gaseous Rh(Me-amd)2⁻, singlet, anion of: bis(N,N'-dimethylacetamidinato)rhodium | ωB97X-D3(BJ) | stockholder (Hirshfeld) charge on Rh 0.05 e | Hirshfeld charge on each N,N'-dimethylacetamidinato ligand -0.52 e